* InCl$_{3}$ adsorbed at the bare (100) face of cubic TaN, distorted, molecularly adsorbed at 0.65 per nm²: r²SCAN+rVV10 (remark: partly dissociated, with a bond stretched by over 18%; the thin slab distorts; the surface is metastable, as it has a lower form; at best metastable, as a reacted form is lower in r2SCAN+rVV10) shortest bond from adsorbate Cl to surface Ta 2.48 Å, largest change in In-Cl bond length on adsorption 0.556 Å